At the DFT-HSE06 level, fluorine replacing oxygen next to zinc replacing indium in bixbyite In₂O₃ (charge +1, spin 1/2, on the In site with 6 O at a mean 2.19 Å, about C1 symmetry, nucleus: In with 6 O at 2.17 to 2.22 Å, 2.22 Å from the atom with the most spin) (remark: the isotropic part lacks core polarization) shows a ¹¹⁵In isotropic hyperfine constant of -74.3 MHz and an axial hyperfine parameter b for indium-115 (with A∥ = a + 2b) of -0.56 MHz.